rev-vdW-DF2 predicts that atomic N on CH₂CHCHCH₂-precovered Ru(0001) (2.0 CH₂CHCHCH₂/nm²) (A = 1.02 nm²) has a minimum adsorbate–surface N–Ru distance of 1.92 Å.